Simulation summary

formula & symmetry & theory & heat of formation [eV/atom] \\
\hline
monoclinic Cs1 Hf4 S24 Sc10 & #10 & r²SCAN+rVV10 & -2.01 \\
monoclinic Ge3 O24 Se8 Sn1 & #14 & r²SCAN+rVV10 & -1.18 \\
monoclinic Ca9 Cd1 O10 & #12 & DFT-r2SCAN & -3.03 \\
monoclinic In2 N2 Th1 & #8 & DFT-r2SCAN & -0.68 \\
orthorhombic Be2 Cd1 Se3 & #43 & r²SCAN+rVV10 & -0.82 \\
cubic As1 Rh1 Sr1 & #198 & DFT-r2SCAN & -1.00 \\
cubic Al1 Ba1 La1 O6 Ti1 & #216 & DFT-r2SCAN & -3.46 \\
monoclinic F2 Nb5 O24 P4 Ta1 & #14 & r²SCAN+rVV10 & -2.81 \\